Simulation summary

a-InGaZnO4 at a low density of 4.75 g/cm³, In atom (bonded to 5 O; 3.89 Å from the defect) at interstitial H (charge -1; as H on metal; nearest metals Ga at 1.6 Å, Zn at 2.1 Å, Ga at 3.2 Å, Zn at 3.4 Å and In at 3.7 Å) / DFT-r2SCAN (remark: not checked against measurements; a learned potential made the glass; usually not the lowest form at this charge; without the cell's charged background, about 0.2 eV higher per unit of positive charge; with the core hole its sign may differ) / initial-state In 1s core-level binding energy shift relative to the In average in the defect-free film -0.35 eV / In 1s binding energy shift without final-state effects, relative to the same atom in the absence of the defect -0.02 eV